First-principles data

Task: estimate the DFT-PBEsol result for the band of the O-H stretch of weakly hydrogen-bonded OH bonded to Ru and Si (one mode per cell) at the reacting site after the step O-H* + Ru(EtCp)(dmpd) → O-Ru(dmpd)* + EtCpH (dmpd = 2,4-dimethylpentadienyl) on hydroxylated α-cristobalite SiO2(101) (single silanols, 4.9 OH/nm²) (computational cell 1.6 nm² in area) (remark: not checked against measurements; the product may have lower forms; rough, from few k-points).
Answer: infrared intensity (per cell, summed over both in-plane directions) 720 km/mol